Calculated properties

HSEsol run on Fe3Co4Pt3 (P3m1) finished: magnetic moment per atom = 1.81 μB/atom
PBEsol+SOC run on NdPt2Zn3 (P6/mmm) (remark: doubtful) finished: electronic density of states near the Fermi level (within about 0.2 eV) = 1.277 states/eV per atom
PBEsol run on SnInBiTe4, 2D sheet, +3% uniaxial strain along a shortest lattice vector, other dimensions held (remark: doubtful) finished: ionization energy = 5.09 eV
r2SCAN run on TaMoIr2Co4 (Cmmm) finished: magnetic moment per atom = 0.29 μB/atom